DFT results

intermediate of the gas-phase silylation Ir(hfac)(CO)2 + SiH4 → Ir(SiH3)(CO)2 + Hhfac, singlet, whose only reacting bonds are the old Ir-O and the new Ir-Si; Hhfac: hexafluoroacetylacetone (enol), hfac: hexafluoroacetylacetonate / ωB97X-D3(BJ) / Ir–O separation for the bond that undergoes scission in the reaction: 2.08 Å / bond order (Mayer) of the Ir–O bond broken on going from reactants to products: 0.65 / H–Si separation for the bond that undergoes scission in the reaction: 2.65 Å / bond order (Mayer) of the H–Si bond broken on going from reactants to products: 0.07 / r(Ir–Si) for the bond made in the reaction: 2.36 Å / MBO of the Ir–Si bond that forms in the reaction: 0.94